At the r²SCAN+rVV10 level, NiCoRuSi<sub>6</sub> (No. 156) shows a DOS near E<sub>F</sub> (about ±0.2 eV) of 0.311 states/eV per atom. According to r2SCAN meta-GGA, a free-standing 2D crystal of ZrTiNTe<sub>2</sub> has a DOS near E<sub>F</sub> (about ±0.2 eV) of 0.360 states/eV per atom. At the DFT (PBE) level, HgCa<sub>2</sub>Sb (No. 225) (biaxially strained by +2% in the (111) plane) shows a DOS near E<sub>F</sub> (about ±0.2 eV) of 0.770 states/eV per atom and a mean Fermi velocity ⟨v<sub>F</sub>⟩ of 5.510 10⁵ m/s. At the LDA (VWN) level, body-centered cubic molybdenum shows a DOS near E<sub>F</sub> (about ±0.2 eV) of 0.641 states/eV per atom and a mean Fermi velocity ⟨v<sub>F</sub>⟩ of 7.828 10⁵ m/s.